Simulation summary

We ran r2SCAN+rVV10 on the reaction O-H* + NbF5 → O-NbF4* + HF (first ligand exchange) on hydroxylated Al2O3(0001) of the α phase, with 15.3 bridging OH groups per nm² (in-plane supercell area of 1.37 nm²) (remark: so low a frequency is only rough) and found that its lower bound on the transition state's imaginary frequency is 181 cm-1. When bulk AlAs (F-43m) in which 3.12% of the aluminum sites are occupied by beryllium (impurity density 6.8×10²⁰ cm⁻³) (neutral dopants in a periodic supercell, undoped r2SCAN lattice parameters, without SOC) is calculated with r2SCAN (remark: not checked against measurements), the Fermi level below the valence band edge (undoped host with as many holes in jellium) is 0.143 eV. When substitutional Pd at the Ti site 0.6 Å below the Si/Ti-terminated C54-TiSi2(131) surface (c > b > a cell setting) is calculated with BEEF-vdW on rescaled rev-vdW-DF2 geometries (remark: the same calculation in rev-vdW-DF2 missed its lab check on pure metals), the substitution energy (Pd taken from solid Pd, Ti returned to solid Ti) is 0.51 eV and the segregation energy (from the like site 4.6 Å deep, negative if this site is favored) is -0.76 eV. When the transition state for diffusion of O into the Ru(10-11) surface (the most weakly bound atom of an adsorbed layer of 15.1 O atoms/nm² (10 per cell), with the others left on the surface, between its most stable site on the surface and that up to 2.15 Å deep) is calculated with rev-vdW-DF2 (remark: the highest saddle may be that of a move along the surface), the largest displacement of a host atom (in the cell, from all its O atoms together) is 0.53 Å and the strain energy of the host lattice (in the cell, from all its O atoms together) is 2.48 eV. When the band of the O-H stretch of OH bonded to Zr (the 2nd highest in wavenumber of 3 such; one mode per cell) at the reacting site before the step Zr-O-H* + HfCl4 → Zr-O-HfCl3* + HCl (earlier: ZrCl4 binds at O-H and loses Cl as HCl, then H2O replaces the grafted group's Cl with OH, releasing HCl (three times)) on α-cristobalite SiO2(101) with 4.9 single silanols per nm² (1.6 nm² cell) is calculated with PBEsol, the mean length of the stretching bonds is 0.970 Å. We ran DD-PBE0 on HSE06 geometries on the (Ti_Hf + F_O) complex in polar orthorhombic HfO2 (Pca21) (charge +2, spin 1/2, on the O site with 3 Hf at a mean 2.10 Å, about C1 symmetry, nucleus: Hf with 7 O at 2.02 to 2.33 Å, 2.33 Å from the atom with the most spin) (remark: the electron may be partly the host's own) and found that its net spin on the atom (in its Voronoi cell) is -0.004 electrons. When atomic B_ads on the (110) face of Mo (Im-3m) (unreconstructed vicinal (5 4 -1) surface, steps along [1-11], terrace width 11.5 Å, one B atom per 8.1 Å of step length) is calculated with r2SCAN+rVV10 on rescaled PBEsol geometries (remark: this method missed its lab check), the binding energy to the step (from its best terrace site to its best step site, positive if it gathers at steps) is 0.46 eV, the change in the step energy per length (on moving the B from the terrace to the step) is -57 meV/Å, the log10 of the ratio of its best step site's occupancy to its best terrace site's (dilute Boltzmann estimate at 25 °C) is 7.8, the log10 of the ratio of its best step site's occupancy to its best terrace site's (dilute Boltzmann estimate at 200 °C) is 4.9 and the log10 of the ratio of its best step site's occupancy to its best terrace site's (dilute Boltzmann estimate at 400 °C) is 3.5. When the (N_Ge + C_Ge) complex in Ge-I (total magnetic moment 1 μB for q = -2 and 0 μB for q = -3) is calculated with HSE06 (remark: it has rearranged away from the named sites; one charge is never the lowest (negative U); depends on the cell's size; such values missed their lab check), the relaxation energy (charge -2, from the geometry of charge -3) is 0.09 eV, the Huang Rhys factor (charge -2, from the geometry of charge -3) is 8.3, the effective phonon energy (charge -2, along the -2/-3 configuration coordinate) is 11 meV, the relaxation energy (charge -3, from the geometry of charge -2) is 0.12 eV, the Huang Rhys factor (charge -3, from the geometry of charge -2) is 10 and the effective phonon energy (charge -3, along the -2/-3 configuration coordinate) is 11 meV. We ran HSE06 on W_Ga in ZB GaAs (total magnetic moment 2 μB for q = +1 and 1 μB for q = 0) (remark: the spin is unsure) and found that its transition level above valence band (+1/0) is 0.92 eV and its transition level below conduction band (+1/0) is 0.43 eV. When gas-phase dissociative attachment (e + Cr(CO)5(OH2) → CO + Cr(CO)4(OH2)⁻) is calculated with B2GP-PLYP-D3(BJ)//ωB97X-D3(BJ) (remark: not checked against measurements), the thermochemical threshold energy at 0 K is 0.22 eV. We ran rev-vdW-DF2 on HCO* on CO-precovered Rh(211), 9.4 CO nm⁻² (in-plane cell area 1.07 nm²) (remark: this method missed its lab check on clean surfaces) and found that its formation energy (against CH4(g), H2O(g) and H2(g)) is 1.67 eV and its change in adsorption energy from the clean surface (positive if weaker) is 0.67 eV. We ran r2SCAN ΔSCF on r2SCAN+rVV10 geometries on a surface O atom (bonded to 2 Zr, and to Hf of the adsorbate; level with the adsorbate-free surface's top heavy atom; one of 2 alike) beside reacted Hf(NMe2)4 (turned into C8H26HfN4 (with H2 from the slab, on O)) on hydroxylated monoclinic ZrO2(001), with 7.5 bridging OH per nm² (coverage 0.93 per nm²) (remark: its lab check passed, but had no case like this; other products may be lower) and found that its core-level O 1s binding energy (from the vacuum level of the adsorbate-free surface, calibrated to one measured line) is 534.54 eV, its core-level O 1s binding-energy shift (relative to the substrate's own line) is -0.48 eV, its initial-state part of the O 1s shift (relative to the substrate's own line) is -0.57 eV and its final-state (screening) part of the O 1s shift (relative to the substrate's own line) is 0.09 eV. We ran LAK on r2SCAN geometries on an O atom (bonded to 2 In and 2 Zn; 3.25 Å from the defect) at interstitial H (charge -1; as H on metal; nearest metals Zn at 1.7 Å, In at 1.9 Å, Zn at 2.7 Å, Zn at 2.8 Å and Zn at 3.0 Å) in amorphous In-Zn oxide (In:Zn = 1:5) (remark: such values missed their lab check; a learned potential made the glass; usually not the lowest form at this charge; includes a lasting rearrangement of the glass) and found that its quadrupole coupling C_Q of ¹⁷O is 2.66 MHz. When monoclinic (P21/c) Hf0.5Zr0.5O2 with Y on 3.12% of the cation sites and P on 3.12% of the cation sites (stress-free, one quasi-random Hf15Zr15YPO64 cell) is calculated with r2SCAN+rVV10, the effective coordination number of Y is 6.7, the mean bond length of Y is 2.249 Å, the effective coordination number of Hf is 6.6, the mean bond length of Hf is 2.124 Å, the effective coordination number of Zr is 6.6 and the mean bond length of Zr is 2.135 Å. We ran optB88-vdW//rev-vdW-DF2 on Ni(CO)4 adsorbed on the I-precovered (4.3 nm⁻²), Ni/Si-terminated NiSi(111) surface (in-plane cell area 1.16 nm²) (remark: the same calculation in rev-vdW-DF2 missed its lab check on clean surfaces) and found that its adsorption energy (negative if bound) is -0.52 eV. We ran r2SCAN on the (Ge_Y + F_O) complex in cubic Y2O3 (Ia-3) (charge -2, on the Y site with 6 O at 2.25 to 2.33 Å, atom: Ge with 2 O at 1.96 to 1.99 Å, part of the defect) and found that its Bader charge of Ge (ground state) is 0.16 e. When SrTiO3 in the perovskite structure with 1 Ba and 1 Hf substituting for Sr and Ti, respectively, per 8 f.u. (one quasi-random cell, stress-free, space group R3, pseudocubic axes a ≤ b ≤ c, single domain at 0 K and fixed strain) is calculated with r2SCAN+rVV10 with PBEsol's Born charges and ε∞ (remark: this method missed its lab check; seems to include a switch that may be irreversible; the cell is polar, so this may be a frozen ferroelectric's response; omits the quantum motion that keeps real SrTiO3 non-polar), the permittivity between fields of ±1 MV/cm (along c) is 224, the polarization induced by 1 MV/cm (along c, in the stiffer sense) is 6.35 μC/cm², the energy density stored at 1 MV/cm (along c, in the stiffer sense) is 2.88 J/cm³, the polarization induced by 1 MV/cm (along c, in the softer sense) is 33.05 μC/cm² and the energy density stored at 1 MV/cm (along c, in the softer sense) is 6.23 J/cm³. We ran r2SCAN on an In atom (bonded to 6 O; 3.93 Å from the defect) at an O vacancy (charge +2; the missing O was bonded to 4 In; nearest metals In at 2.4 Å, In at 2.4 Å, In at 2.7 Å, In at 2.9 Å and Zn at 3.6 Å) in amorphous In-Zn oxide (In:Zn = 2:1) (remark: such values missed their lab check, which had only other elements; a learned potential made the glass) and found that its quadrupole coupling C_Q of ¹¹⁵In is -350 MHz and its field-gradient asymmetry η is 0.29. We ran r2SCAN+rVV10 on the etch step H(g) → H (on the site's neighbour Ge), with the surface's Ge-Ge parted (the first reaction of H• near the Ge-Ge back bond of (*Ge)(*Si)(*SiH)GeH) on hydrogen-passivated Si0.5Ge0.5(100)-2×1 surface with a single H bonded to every dimer atom (near the site: one Ge that starts bonded to Si at 2.38, Ge at 2.44, Ge at 2.44 and Ge at 2.46 Å, 1.22 nm² cell) (remark: one random arrangement of the alloy) and found that its zero-point correction to the reaction energy (from the separated reactants to the product) is 0.18 eV. We ran r2SCAN+rVV10 on (001)-oriented polar orthorhombic Hf0.5Zr0.5O2 (space group Pca2_1) between short-circuited nitrogen-terminated TiN(111) electrodes (8 cation planes thick, ordered alloy, rock-salt TiN strained to fit the film, abrupt single-domain model, polarization counted from cubic fluorite, with 1 O removed for each outermost cation at its top interface, polarized away from the top interface, at the interface that the polarization points toward) (remark: not checked against measurements; the film reconstructed here) and found that its distance from the film's outermost cations to the electrode's first plane is 2.10 Å, its buckling of the electrode's first plane is 0.14 Å, its Bader charge of the nearer half of the electrode is -3.62 e/nm², its mean Bader charge of the film's outermost O is -1.26 e and its greatest height of the film's O beyond its outermost cations is 0.48 Å. We ran r2SCAN+rVV10 on the band of the C-H stretch of CH bonded to two C and three W (one mode per cell) at the reacting site after the step RuCp2 → Ru(C5H5)* + C5H5* on pristine W(110) (in-plane cell area of 1.1 nm²) (remark: the product may have lower forms) and found that its mean length of the stretching bonds is 1.109 Å and its Cartesian force constant between the bond's two atoms (along the bond) is 26.8 eV/Å². When a single Pd atom adsorbed on the H-passivated Si(100)-2×1 surface with one H per dimer atom is calculated with r2SCAN+rVV10, the distance to the nearest H atom (at the easiest hop's saddle) is 1.94 Å, the height above the clean surface's outermost atom (at the easiest hop's saddle) is -0.75 Å, the Bader charge (at the easiest hop's saddle) is -0.29 e and the magnitude of its Hirshfeld spin moment (at the easiest hop's saddle) is 0.00 μB. We ran r2SCAN-D4/SMD//B3LYP-D4 on the aqueous cleavage of the Si-O bond of Si(OH)3-OAs(OH)2 (a cluster model of arsenic-doped oxide) by HF with HCl (explicit solvation by 3 extra waters, 1 molar etchant in preassociated form, associative channel) (remark: this method missed its lab check) and found that its Gibbs energy of the reactant complex relative to the separated reactants (25 °C) is 4.9 kJ/mol, its Gibbs energy of the first transition state relative to the separated reactants (Si-F forms and H transfer, 25 °C) is 41.0 kJ/mol, its Gibbs energy of the first intermediate relative to the separated reactants (adduct, 25 °C) is 15.4 kJ/mol, its Gibbs energy of the second intermediate relative to the separated reactants (adduct, 25 °C) is 34.2 kJ/mol, its Gibbs energy of the third intermediate relative to the separated reactants (adduct, 25 °C) is 13.4 kJ/mol and its Gibbs energy of the fourth transition state relative to the separated reactants (Si-O breaks, 25 °C) is 26.0 kJ/mol. We ran HSE06 at r2SCAN's lattice on Mg on Si's site next to P on C's site in 4H-SiC (P63mc) (4H polytype, charge -1, C3v symmetry, local vibrational mode: the highest of 5, mostly of atoms other than the defect's Mg, 2-fold degenerate) (remark: may lie within the host's longitudinal optical band) and found that its harmonic wavenumber is 981 cm-1. We ran ωB97M-V/SMD//B3LYP-D4 on the first transition state in the aqueous cleavage of the Hf-O bond of Hf(OSiH3)2(OH)-OSiH3 (a cluster model of a silicate of Hf) by HF with H3O⁺ (3 further explicit waters, etchant at 1 mol/L, its parts already together, a path on which the metal first binds the new group; at this point: Hf-F forms and H transfer) and found that its Hf-O Wiberg bond order (bond to the leaving group) is 0.83, its intrinsic atomic orbital charge on the central Hf is 1.73 e, its intrinsic atomic orbital charge on the leaving O is -0.92 e and its Hf-F Wiberg bond order (forming bond) is 0.10. We ran r2SCAN on an O atom (bonded to 4 Zn; 3.12 Å from the defect) at an O vacancy (charge 0; the missing O was bonded to 1 In, 1 Ga and 2 Zn; nearest metals Zn at 1.6 Å, Zn at 1.6 Å, In at 2.0 Å, Ga at 2.3 Å and Zn at 3.3 Å) in amorphous 2:1:3 indium-gallium-zinc oxide (remark: such values missed their lab check; a learned potential made the glass) and found that its quadrupole coupling C_Q of ¹⁷O is -2.86 MHz and its field-gradient asymmetry η is 0.21. When the (Li_Ga + As_N) complex in wurtzite GaN (P63mc) (charge -2, atom: Li with 4 N at 2.00 to 2.59 Å, 1 As at 2.26 Å and 3 Ga at 2.73 Å, part of the defect) is calculated with HSE06 ΔSCF on r2SCAN geometries (remark: such values missed their lab check, which had only other elements), the core-level Li 1s binding-energy shift (relative to Li on Ga's site at charge -2) is 0.17 eV. We ran rev-vdW-DF2 on the reaction Ni(iPr-amd)2(g) + Al(CH3)3(g) + 1/2 H2(g) → NiAl(s) + 2 CH3CH(CH3)NC(CH3)NC(CH3)CH3(g) + 3 CH4(g) (iPr-amd: N,N'-diisopropylacetamidinate) (remark: this method missed its lab check, putting depositions too far uphill) and found that its electronic reaction energy is -2.53 eV, its reaction free energy with each gas at 1 bar (200 °C) is -4.30 eV, its reaction free energy with each gas at 1 bar (300 °C) is -4.65 eV and its reaction free energy with each gas at 1 bar (400 °C) is -4.99 eV. We ran LAK on r2SCAN geometries on a Zn atom (bonded to 4 O; to 5 O without the defect; 2.05 Å from the defect) at an O vacancy (charge +2; the missing O was bonded to 4 Zn; nearest metals Zn at 1.9 Å, Zn at 2.1 Å, Zn at 2.4 Å, Zn at 2.9 Å and Zn at 2.9 Å) in In-Zn-O in the amorphous phase (In:Zn at. ratio 1:3) (remark: such values missed their lab check; a learned potential made the glass) and found that its quadrupole coupling C_Q of ⁶⁷Zn is -20.3 MHz. When polar orthorhombic Hf0.5Zr0.5O2 (space group Pca2_1) with 6.25% of the cations replaced by Al and 6.25% by Ta ((001) film, εxx = εyy = 0%, single SQS cell (Hf14Zr14Al2Ta2O64)) is calculated with r2SCAN+rVV10 (remark: not checked against measurements), the lattice constant a is 5.252 Å, the lattice constant b is 4.998 Å and the lattice constant c is 5.039 Å. We ran r2SCAN+rVV10 on the reaction H2 → H* + H* (dissociative adsorption) on rutile TiO2 (110) with no adsorbates (A = 1.15 nm² per surface cell) (remark: not checked against measurements; a product with both H on O may be much lower; sensitive to the slab's thickness) and found that its reaction energy (from the separated reactants to the product) is 0.29 eV. When an F atom (in a molecule with no bond to the surface; bonded to Cl; accepting an H bond from O; one of 2 alike) of intact adsorbed ClF3 on a-InGaZnO4 (6.9 OH/nm²) (at a coverage of 0.86/nm²) is calculated with r2SCAN on r2SCAN+rVV10 geometries (remark: one small patch, and a learned potential made the glass; the surface is metastable, as it has a lower form; at best metastable, as a reacted form is lower; less sure, as electrons probably drifted into a level that the hole pulls down; a charge-transfer final state, so the main line may lie higher), the Bader charge of F (with the core hole, counting its charge) is 0.07 e and the adsorbate's gain of Bader electrons with the core hole (which overstates the charge transfer) is 0.43.